Calculated properties

Task: estimate the PBEsol result for a neutral Si vacancy defect (site 1 of 3) in Ru6GeSi5 (Pmmm) (24-atom host supercell, chemical potentials taken from the elemental phases).
Answer: formation energy 2.0 eV

Q: What does rVV10 give for a neutral Sn vacancy defect in HfSnS2Te2 (P-3m1) (24-atom host supercell, chemical potentials taken from the elemental phases)?
A: The formation energy is 3.2 eV.

Q: What does vdW-DF3-opt1 give for MgSeO4(100) surface (I-4) (film thickness 13.5 Å)?
A: The electron affinity is 5.2 eV.

Q: What does LDA+SOC give for NaLi2LaP2 (P-3m1)?
A: The formation energy is -1.0 eV per atom.